| Crystal | Symmetry | Case | Method | Work function Φ [eV] |
|---|---|---|---|---|
| intermetallic CoPt₂Cu(110) slab | Pmmm | thickness t = 4.3 Å | GGA-PBEsol | 5.38 |